{"compound": "Li2Pd6B", "space_group": "P4/mmm", "method": "derived from r2SCAN and from the RPA on formation and cohesion (on r2SCAN's orbitals)", "RPA heat of formation per unit volume [kJ/cm³]": 3.31}
{"compound": "Cd2TeSe", "space_group": "P-4m2", "method": "derived from r2SCAN+rVV10 and from the RPA on formation and cohesion (on r2SCAN's orbitals)", "RPA heat of formation per unit volume [kJ/cm³]": 3.13}
{"compound": "Cu2GaS3", "space_group": "Cc", "method": "derived from r2SCAN and from the RPA on formation and cohesion (on r2SCAN's orbitals)", "RPA heat of formation per unit volume [kJ/cm³]": 4.93}
{"compound": "Ni6Ge2B", "space_group": "P-62m", "method": "derived from r2SCAN and from the RPA on formation and cohesion (on r2SCAN's orbitals)", "RPA heat of formation per unit volume [kJ/cm³]": 4.05}
{"compound": "Ni6Si2B", "space_group": "P-62m", "method": "derived from r2SCAN and from the RPA on formation and cohesion (on r2SCAN's orbitals)", "RPA heat of formation per unit volume [kJ/cm³]": 5.96}
{"compound": "Zr2Rh6B", "space_group": "Fm-3m", "method": "derived from r2SCAN and from the RPA on formation and cohesion (on r2SCAN's orbitals)", "RPA heat of formation per unit volume [kJ/cm³]": 9.44}